Computed values

compound & system & method & remark & (+1/-1) charge transition level above the VBM of GaAs [eV] \\
\hline
V_As+2H defect near the interface of Al2O3 on GaAs(001) with an As-terminated surface & 0.7 Å deep in GaAs, interface 1, top As-terminated GaAs(001)/Al2O3 interface & HISS & one site in one model; the same calculation in HSE06 missed its lab check & 0.63 \\